First-principles data

Task: estimate the rev-vdW-DF2//r2SCAN+rVV10 result for the removal of one surface atom as H2O(g) on initially bare (110)-oriented rutile SnO2 after a surface uptake of 3.1 × 10¹⁴ HF/cm² (1.29 nm^2 surface supercell) (remark: not checked against measurements; an upper bound; sensitive to the slab's thickness).
Answer: minimum removal energy over the sites sampled, any ligands coming from the surface 3.36 eV

Q: What does HSE06//r2SCAN+rVV10 give for the removal of one surface atom as GaCl3(g) on GaN (0001) face bearing NH3 on one in four first-layer Ga atoms and NH2 on all the others, once Cl has displaced 8.6 NH2/nm² (1.05 nm^2 surface supercell) (remark: not checked against measurements; an upper bound; the polar slab has an unscreened field)?
A: The minimum removal energy over the sites sampled, any ligands coming from the surface is 3.58 eV.

Task: estimate the RPBE//r2SCAN+rVV10 result for the removal of one surface atom as SiBr4(g) on silicon (111) surface, initially bare with a (2×2) adatom and rest-atom structure, with 11.7 × 10¹⁴ Br atoms/cm² adsorbed (1.53 nm^2 surface supercell) (remark: not checked against measurements; a rebuilt layer, which a real surface needn't reach; an upper bound; this coverage is unstable against its neighbours, or a lower structure was missed).
Answer: minimum removal energy over the sites sampled, any ligands coming from the surface -1.09 eV

Task: estimate the HSE06//r2SCAN+rVV10 result for the removal of one surface atom as ZrF4(g) on (001) surface of hydroxylated monoclinic ZrO2, 7.5 bridging OH groups per nm², following adsorption of 7.5 HF per nm² (1.07 nm^2 surface supercell) (remark: not checked against measurements; a rebuilt layer, which a real surface needn't reach; an upper bound).
Answer: minimum removal energy over the sites sampled, any ligands coming from the surface 4.10 eV

Task: estimate the RPBE//r2SCAN+rVV10 result for the removal of one surface atom as CoCl2(g) on initially unpassivated cobalt (0001) surface with chlorine adsorbed to an areal density of 19.0 atoms/nm² (0.63 nm^2 surface supercell) (remark: not checked against measurements; a lower structure may exist; a rebuilt layer, which a real surface needn't reach; an upper bound; its electronic state is in doubt; may include the layer's own relaxation).
Answer: minimum removal energy over the sites sampled, any ligands coming from the surface 0.26 eV

Q: What does RPBE//r2SCAN+rVV10 give for the removal of one surface atom as AlBr3(g) on α-Al2O3(0001) (initially bare) at a coverage of 7.3 HBr/nm² (1.37 nm^2 surface supercell) (remark: not checked against measurements; a rebuilt layer, which a real surface needn't reach; an upper bound)?
A: The minimum removal energy over the sites sampled, any ligands coming from the surface is -0.11 eV.

Task: estimate the rev-vdW-DF2//r2SCAN+rVV10 result for the removal of one surface atom as TiF4(g) on initially clean TiO2-ended tetragonal SrTiO3(001) slab in which 5.0 O nm⁻² have each been replaced by 2 F (1.21 nm^2 surface supercell) (remark: not checked against measurements; a rebuilt layer, which a real surface needn't reach; an upper bound; the slab may be too thin).
Answer: minimum removal energy over the sites sampled, any ligands coming from the surface 5.58 eV

Task: estimate the r2SCAN+rVV10 result for the removal of one surface atom as Ta(g) on initially bare cubic TaN(100), after replacing 5.2 N per nm² by 3 Cl each (0.77 nm² cell) (remark: not checked against measurements; a rebuilt layer, which a real surface needn't reach; an upper bound; r2SCAN+rVV10's magnetism here may be an artefact; the slab may be too thin; the starting surface has a lower form).
Answer: minimum removal energy over the sites sampled, any ligands coming from the surface 9.56 eV

Task: estimate the r2SCAN+rVV10 result for the removal of one surface atom as GeF4(g) on initially bare (110)-oriented rutile GeO2 after a surface uptake of 3.7 × 10¹⁴ HF/cm² (1.07 nm^2 surface supercell) (remark: not checked against measurements; an upper bound; sensitive to the slab's thickness).
Answer: minimum removal energy over the sites sampled, any ligands coming from the surface 6.23 eV

Q: What does r2SCAN+rVV10 give for the removal of one surface atom as H2O(g) on α-MoO3(010) (initially bare) at a coverage of 3.1 HCl/nm² (1.29 nm^2 surface supercell) (remark: not checked against measurements; a rebuilt layer, which a real surface needn't reach; an upper bound; the slab may be too thin)?
A: The minimum removal energy over the sites sampled, any ligands coming from the surface is 1.18 eV.

Q: What does r2SCAN+rVV10 give for the removal of one surface atom as NbI5(g) on initially unpassivated niobium (110) surface with iodine adsorbed to an areal density of 9.8 atoms/nm² (0.92 nm^2 surface supercell) (remark: not checked against measurements; a rebuilt layer, which a real surface needn't reach; an upper bound)?
A: The minimum removal energy over the sites sampled, any ligands coming from the surface is 4.65 eV.

Q: What does r2SCAN+rVV10 give for the removal of one surface atom as SiF4(g) on 4H-SiC(11-20) with 22.4 F per nm² adsorbed onto the initially bare surface (1.07 nm^2 surface supercell) (remark: not checked against measurements; a rebuilt layer, which a real surface needn't reach; an upper bound)?
A: The minimum removal energy over the sites sampled, any ligands coming from the surface is 2.51 eV.